DFT results

indium gallium oxide (amorphous, 2 In per 1 Ga), In atom (neighbours O at 2.11, 2.14, 2.22, 2.25, 2.28 and 2.29 Å; nearest metal Ga at 3.14 Å; 2.23 Å from the defect) at an O vacancy (charge +2; the missing O was bonded to 2 In and 1 Ga; nearest metals In at 2.2 Å, In at 2.2 Å, Ga at 2.9 Å, In at 3.1 Å and Ga at 3.2 Å)
functional: r²SCAN
remark: not checked against measurements; a learned potential made the glass; without the cell's charged background, about 0.2 eV higher per unit of positive charge; with the core hole its sign may differ
In 1s binding energy shift in the initial-state approximation, relative to the In mean in the pristine film: 0.28 eV
initial-state In 1s core-level binding energy shift relative to the same atom in the defect-free structure: 0.66 eV

non-crystalline In–Ga–Zn oxide with [In]:[Ga]:[Zn] = 3:2:1, In atom (bonded to 6 O; 3.66 Å from the defect) at interstitial H (charge -1; as H on metal; nearest metals In at 1.8 Å, Ga at 2.0 Å, Zn at 2.0 Å, Ga at 2.8 Å and Ga at 3.1 Å)
functional: r²SCAN
remark: not checked against measurements; a learned potential made the glass; usually not the lowest form at this charge; without the cell's charged background, about 0.2 eV higher per unit of positive charge; with the core hole its sign may differ
In 1s binding energy shift in the initial-state approximation, relative to the In mean in the pristine film: -0.28 eV
initial-state In 1s core-level binding energy shift relative to the same atom in the defect-free structure: -0.28 eV

non-crystalline In–Ga–Zn oxide with [In]:[Ga]:[Zn] = 1:1:4, In atom (bonded to 4 O; to 5 O without the defect; 3.25 Å from the defect) at an O vacancy holding one H (charge -1; as H on metal; the missing O was bonded to 1 Ga and 2 Zn; nearest metals Zn at 1.4 Å, Ga at 1.8 Å, Zn at 2.0 Å, Zn at 3.4 Å and In at 3.6 Å)
functional: r²SCAN
remark: not checked against measurements; a learned potential made the glass; it may ionize in a larger cell; metals trap two of the electrons, and in HSE06 such forms are almost never as stable as charge +1; without the cell's charged background, about 0.2 eV higher per unit of positive charge; with the core hole its sign may differ
In 1s binding energy shift in the initial-state approximation, relative to the In mean in the pristine film: -0.39 eV
initial-state In 1s core-level binding energy shift relative to the same atom in the defect-free structure: -0.03 eV

indium gallium oxide (amorphous, 1 In per 1 Ga), In atom (neighbours O at 2.06, 2.08, 2.08, 2.17 and 2.18 Å; nearest metal In at 3.27 Å; 2.61 Å from the defect) at interstitial H (charge +1; as a hydroxyl; nearest metals In at 2.5 Å, In at 2.6 Å, In at 2.7 Å, Ga at 2.8 Å and Ga at 2.8 Å)
functional: r²SCAN
remark: not checked against measurements; a learned potential made the glass; includes a lasting rearrangement of the glass; without the cell's charged background, about 0.2 eV higher per unit of positive charge; with the core hole its sign may differ
In 1s binding energy shift in the initial-state approximation, relative to the In mean in the pristine film: 0.22 eV
initial-state In 1s core-level binding energy shift relative to the same atom in the defect-free structure: 0.33 eV

amorphous In-Ga oxide (In:Ga = 1:5), In atom (bonded to 6 O; 2.78 Å from the defect) at interstitial H (charge +1; as a hydroxyl; nearest metals Ga at 2.4 Å, Ga at 2.6 Å, Ga at 2.7 Å, In at 2.8 Å and In at 2.9 Å)
functional: r²SCAN
remark: not checked against measurements; a learned potential made the glass; without the cell's charged background, about 0.2 eV higher per unit of positive charge; with the core hole its sign may differ
In 1s binding energy shift in the initial-state approximation, relative to the In mean in the pristine film: -0.11 eV
initial-state In 1s core-level binding energy shift relative to the same atom in the defect-free structure: 0.18 eV

indium gallium oxide (amorphous, 3 In per 1 Ga), In atom (bonded to 6 O; 3.61 Å from the defect) at interstitial H (charge -1; as a hydroxyl; nearest metals Ga at 2.3 Å, In at 2.4 Å, Ga at 2.6 Å, In at 2.6 Å and In at 3.4 Å)
functional: r²SCAN
remark: not checked against measurements; a learned potential made the glass; it may ionize in a larger cell; metals trap two of the electrons, and in HSE06 such forms are almost never as stable as charge +1; without the cell's charged background, about 0.2 eV higher per unit of positive charge; with the core hole its sign may differ
In 1s binding energy shift in the initial-state approximation, relative to the In mean in the pristine film: -0.65 eV
initial-state In 1s core-level binding energy shift relative to the same atom in the defect-free structure: -0.33 eV

am-In₂O₃, In atom (bonded to 6 O; 2.68 Å from the defect) at interstitial H (charge -1; as a hydroxyl; nearest metals In at 2.5 Å, In at 2.7 Å, In at 2.8 Å, In at 2.9 Å and In at 2.9 Å)
functional: r²SCAN
remark: not checked against measurements; a learned potential made the glass; it may ionize in a larger cell; metals trap two of the electrons, and in HSE06 such forms are almost never as stable as charge +1; includes a lasting rearrangement of the glass; without the cell's charged background, about 0.2 eV higher per unit of positive charge; with the core hole its sign may differ
In 1s binding energy shift in the initial-state approximation, relative to the In mean in the pristine film: -0.15 eV
initial-state In 1s core-level binding energy shift relative to the same atom in the defect-free structure: -0.17 eV

amorphous In-Zn oxide (In:Zn = 1:2), In atom (bonded to 6 O; 3.80 Å from the defect) at an O vacancy holding one H (charge +1; as H on metal; the missing O was bonded to 2 In and 2 Zn; nearest metals Zn at 1.9 Å, In at 2.1 Å, In at 2.2 Å, Zn at 2.7 Å and Zn at 3.4 Å)
functional: r²SCAN
remark: not checked against measurements; a learned potential made the glass; includes a lasting rearrangement of the glass; without the cell's charged background, about 0.2 eV higher per unit of positive charge; with the core hole its sign may differ
In 1s binding energy shift in the initial-state approximation, relative to the In mean in the pristine film: -0.01 eV
initial-state In 1s core-level binding energy shift relative to the same atom in the defect-free structure: 0.04 eV

amorphous In-Zn oxide (In:Zn = 5:1), In atom (bonded to 6 O; 3.51 Å from the defect) at interstitial H (charge -1; as a hydroxyl; nearest metals Zn at 2.6 Å, In at 2.6 Å, In at 2.7 Å, In at 2.8 Å and In at 2.8 Å)
functional: r²SCAN
remark: not checked against measurements; a learned potential made the glass; it may ionize in a larger cell; metals trap two of the electrons, and in HSE06 such forms are almost never as stable as charge +1; includes a lasting rearrangement of the glass; without the cell's charged background, about 0.2 eV higher per unit of positive charge; with the core hole its sign may differ
In 1s binding energy shift in the initial-state approximation, relative to the In mean in the pristine film: -0.32 eV
initial-state In 1s core-level binding energy shift relative to the same atom in the defect-free structure: 0.01 eV

indium zinc oxide (amorphous, 2 In per 1 Zn), In atom (neighbours O at 2.08, 2.08, 2.09, 2.21 and 2.25 Å; nearest metal In at 3.14 Å; 2.89 Å from the defect) at interstitial H (charge +1; as a hydroxyl; nearest metals Zn at 2.4 Å, In at 2.6 Å, Zn at 2.8 Å, In at 2.9 Å and In at 2.9 Å)
functional: r²SCAN
remark: not checked against measurements; a learned potential made the glass; without the cell's charged background, about 0.2 eV higher per unit of positive charge; with the core hole its sign may differ
In 1s binding energy shift in the initial-state approximation, relative to the In mean in the pristine film: 0.23 eV
initial-state In 1s core-level binding energy shift relative to the same atom in the defect-free structure: 0.47 eV

amorphous In-Ga-Zn oxide (In:Ga:Zn = 10:1:1), In atom (bonded to 6 O; 3.97 Å from the defect) at an O vacancy with one H 3.3 Å away (charge -1; as H on metal; the missing O was bonded to 2 Ga and 1 Zn; the metals nearest to the vacant site are Ga at 1.6 Å, In at 2.0 Å, Ga at 2.2 Å, Zn at 3.3 Å and In at 3.7 Å)
functional: r²SCAN
remark: not checked against measurements; a learned potential made the glass; it may ionize in a larger cell; metals trap two of the electrons, and in HSE06 such forms are almost never as stable as charge +1; includes a lasting rearrangement of the glass; without the cell's charged background, about 0.2 eV higher per unit of positive charge; with the core hole its sign may differ
In 1s binding energy shift in the initial-state approximation, relative to the In mean in the pristine film: -0.62 eV
initial-state In 1s core-level binding energy shift relative to the same atom in the defect-free structure: 0.25 eV

non-crystalline In–Ga–Zn oxide with [In]:[Ga]:[Zn] = 1:2:1, In atom (with a share of the trapped electrons; neighbours O at 2.07, 2.14 and 2.18 Å; nearest metal In at 2.84 Å; 3.03 Å from the defect) at interstitial H (charge -1; as a hydroxyl; nearest metals Ga at 2.3 Å, Ga at 2.3 Å, Zn at 2.8 Å, Zn at 3.0 Å and In at 3.0 Å)
functional: r²SCAN
remark: not checked against measurements; a learned potential made the glass; metals trap two of the electrons, and in HSE06 such forms are almost never as stable as charge +1; includes a lasting rearrangement of the glass; without the cell's charged background, about 0.2 eV higher per unit of positive charge; with the core hole its sign may differ
In 1s binding energy shift in the initial-state approximation, relative to the In mean in the pristine film: -0.07 eV
initial-state In 1s core-level binding energy shift relative to the same atom in the defect-free structure: 0.23 eV

amorphous In-Ga-Zn oxide (In:Ga:Zn = 3:1:2), In atom (bonded to 6 O; 2.75 Å from the defect) at an O vacancy holding two H (charge +2; as one H on metal and a hydroxyl; the missing O was bonded to 1 In and 2 Zn; nearest metals Zn at 1.9 Å, Zn at 2.0 Å, In at 2.1 Å, In at 3.3 Å and Ga at 3.4 Å)
functional: r²SCAN
remark: not checked against measurements; a learned potential made the glass; without the cell's charged background, about 0.2 eV higher per unit of positive charge; with the core hole its sign may differ
In 1s binding energy shift in the initial-state approximation, relative to the In mean in the pristine film: -0.05 eV
initial-state In 1s core-level binding energy shift relative to the same atom in the defect-free structure: 0.23 eV

non-crystalline In–Ga–Zn oxide with [In]:[Ga]:[Zn] = 5:1:3, In atom (bonded to 5 O; 3.62 Å from the defect) at an O vacancy holding one H (charge +1; as H on metal; the missing O was bonded to 1 In, 1 Ga and 1 Zn; nearest metals Ga at 1.7 Å, Zn at 1.8 Å, In at 2.3 Å, Zn at 3.4 Å and In at 3.5 Å)
functional: r²SCAN
remark: not checked against measurements; a learned potential made the glass; without the cell's charged background, about 0.2 eV higher per unit of positive charge; with the core hole its sign may differ
In 1s binding energy shift in the initial-state approximation, relative to the In mean in the pristine film: 0.10 eV
initial-state In 1s core-level binding energy shift relative to the same atom in the defect-free structure: 0.05 eV

amorphous In-Zn oxide (In:Zn = 1:5), In atom (bonded to 5 O; 3.15 Å from the defect) at interstitial H (charge -1; as H on metal; nearest metals Zn at 1.6 Å, In at 1.9 Å, Zn at 2.2 Å, Zn at 3.1 Å and In at 3.2 Å)
functional: r²SCAN
remark: not checked against measurements; a learned potential made the glass; usually not the lowest form at this charge; includes a lasting rearrangement of the glass; without the cell's charged background, about 0.2 eV higher per unit of positive charge; with the core hole its sign may differ
In 1s binding energy shift in the initial-state approximation, relative to the In mean in the pristine film: 0.00 eV
initial-state In 1s core-level binding energy shift relative to the same atom in the defect-free structure: 0.08 eV

non-crystalline In–Ga–Zn oxide with [In]:[Ga]:[Zn] = 3:1:1, In atom (bonded to 5 O; 3.43 Å from the defect) at an O vacancy holding one H (charge -1; as H on metal; the missing O was bonded to 2 In and 1 Ga; nearest metals In at 2.0 Å, Ga at 2.2 Å, In at 2.3 Å, In at 3.4 Å and Ga at 3.6 Å)
functional: r²SCAN
remark: not checked against measurements; a learned potential made the glass; metals trap two of the electrons, and in HSE06 such forms are almost never as stable as charge +1; without the cell's charged background, about 0.2 eV higher per unit of positive charge; with the core hole its sign may differ
In 1s binding energy shift in the initial-state approximation, relative to the In mean in the pristine film: 0.63 eV
initial-state In 1s core-level binding energy shift relative to the same atom in the defect-free structure: 0.32 eV

a-InGaZnO₄ (cooling rate 3 K/ps), In atom (bonded to 6 O; 3.58 Å from the defect) at an O vacancy holding one H (charge -1; as H on metal; the missing O was bonded to 2 Ga and 2 Zn; nearest metals Ga at 1.6 Å, Zn at 1.7 Å, Zn at 2.0 Å, Ga at 2.5 Å and Zn at 3.4 Å)
functional: r²SCAN
remark: not checked against measurements; a learned potential made the glass; it may ionize in a larger cell; metals trap two of the electrons, and in HSE06 such forms are almost never as stable as charge +1; without the cell's charged background, about 0.2 eV higher per unit of positive charge; with the core hole its sign may differ
In 1s binding energy shift in the initial-state approximation, relative to the In mean in the pristine film: -0.18 eV
initial-state In 1s core-level binding energy shift relative to the same atom in the defect-free structure: -0.06 eV

amorphous In-Ga-Zn oxide (In:Ga:Zn = 2:1:2), In atom (with a share of the trapped electrons; neighbours O at 2.28, 2.29, 2.34 and 2.42 Å; H at 2.30 Å; nearest metal Zn at 2.81 Å; 1.68 Å from the defect) at an O vacancy with one H 2.1 Å away (charge -1; as H on metal; the missing O was bonded to 3 In and 1 Zn; the metals nearest to the vacant site are Zn at 1.7 Å, In at 1.7 Å, In at 2.1 Å, In at 2.6 Å and Zn at 3.6 Å)
functional: r²SCAN
remark: not checked against measurements; a learned potential made the glass; it may ionize in a larger cell; metals trap two of the electrons, and in HSE06 such forms are almost never as stable as charge +1; without the cell's charged background, about 0.2 eV higher per unit of positive charge; with the core hole its sign may differ
In 1s binding energy shift in the initial-state approximation, relative to the In mean in the pristine film: 0.48 eV
initial-state In 1s core-level binding energy shift relative to the same atom in the defect-free structure: 0.25 eV

non-crystalline In–Ga–Zn oxide with [In]:[Ga]:[Zn] = 2:1:1, In atom (bonded to 5 O; 3.52 Å from the defect) at an O vacancy holding one H (charge -1; as H on metal; the missing O was bonded to 3 In and 1 Zn; nearest metals Zn at 1.7 Å, In at 1.9 Å, In at 2.0 Å, In at 2.4 Å and Ga at 3.7 Å)
functional: r²SCAN
remark: not checked against measurements; a learned potential made the glass; it may ionize in a larger cell; metals trap two of the electrons, and in HSE06 such forms are almost never as stable as charge +1; without the cell's charged background, about 0.2 eV higher per unit of positive charge; with the core hole its sign may differ
In 1s binding energy shift in the initial-state approximation, relative to the In mean in the pristine film: 0.43 eV
initial-state In 1s core-level binding energy shift relative to the same atom in the defect-free structure: -0.12 eV

amorphous In-Zn oxide (In:Zn = 1:3), In atom (neighbours O at 2.05, 2.13, 2.22, 2.23, 2.28 and 2.44 Å; nearest metal In at 3.20 Å; 2.62 Å from the defect) at interstitial H (charge +1; as a hydroxyl; nearest metals Zn at 2.4 Å, In at 2.5 Å, Zn at 2.5 Å, In at 2.6 Å and Zn at 3.0 Å)
functional: r²SCAN
remark: not checked against measurements; a learned potential made the glass; without the cell's charged background, about 0.2 eV higher per unit of positive charge; with the core hole its sign may differ
In 1s binding energy shift in the initial-state approximation, relative to the In mean in the pristine film: 0.37 eV
initial-state In 1s core-level binding energy shift relative to the same atom in the defect-free structure: 0.38 eV

indium zinc oxide (amorphous, 1 In per 1 Zn), In atom (bonded to 6 O; 3.94 Å from the defect) at interstitial H (charge -1; as H on metal; nearest metals In at 1.8 Å, In at 2.7 Å, Zn at 2.9 Å, In at 2.9 Å and Zn at 3.5 Å)
functional: r²SCAN
remark: not checked against measurements; a learned potential made the glass; the structure isn't a minimum in HSE06; usually not the lowest form at this charge; without the cell's charged background, about 0.2 eV higher per unit of positive charge; with the core hole its sign may differ
In 1s binding energy shift in the initial-state approximation, relative to the In mean in the pristine film: 0.01 eV
initial-state In 1s core-level binding energy shift relative to the same atom in the defect-free structure: -0.08 eV

amorphous In-Ga-Zn oxide (In:Ga:Zn = 4:1:1), In atom (bonded to 6 O; 2.69 Å from the defect) at interstitial H (charge +1; as a hydroxyl; nearest metals Ga at 2.3 Å, Ga at 2.6 Å, In at 2.7 Å, Zn at 3.2 Å and In at 3.2 Å)
functional: r²SCAN
remark: not checked against measurements; a learned potential made the glass; without the cell's charged background, about 0.2 eV higher per unit of positive charge; with the core hole its sign may differ
In 1s binding energy shift in the initial-state approximation, relative to the In mean in the pristine film: -0.55 eV
initial-state In 1s core-level binding energy shift relative to the same atom in the defect-free structure: 0.03 eV

non-crystalline In–Ga–Zn oxide with [In]:[Ga]:[Zn] = 2:3:1, In atom (bonded to 5 O; 2.89 Å from the defect) at interstitial H (charge +1; as a hydroxyl; nearest metals Ga at 2.3 Å, In at 2.6 Å, In at 2.7 Å, In at 2.9 Å and In at 2.9 Å)
functional: r²SCAN
remark: not checked against measurements; a learned potential made the glass; without the cell's charged background, about 0.2 eV higher per unit of positive charge; with the core hole its sign may differ
In 1s binding energy shift in the initial-state approximation, relative to the In mean in the pristine film: 0.21 eV
initial-state In 1s core-level binding energy shift relative to the same atom in the defect-free structure: 0.06 eV

non-crystalline In–Ga–Zn oxide with [In]:[Ga]:[Zn] = 2:2:1, In atom (bonded to 5 O; 2.98 Å from the defect) at interstitial H (charge +1; as a hydroxyl; nearest metals In at 2.7 Å, Zn at 2.9 Å, In at 3.0 Å, Zn at 3.0 Å and In at 3.0 Å)
functional: r²SCAN
remark: not checked against measurements; a learned potential made the glass; includes a lasting rearrangement of the glass; without the cell's charged background, about 0.2 eV higher per unit of positive charge; with the core hole its sign may differ
In 1s binding energy shift in the initial-state approximation, relative to the In mean in the pristine film: -0.06 eV
initial-state In 1s core-level binding energy shift relative to the same atom in the defect-free structure: -0.01 eV